DFT results

[r²SCAN+D3(BJ)] Ti2PSe2, isolated sheet, parallel bilayer, Se-on-Ti stacking: work function = 5.4 eV
[MACE-MPA-0 (machine-learned potential)] Ti2C (P-3m1, trigonal): mean atomic volume = 13 Å³/atom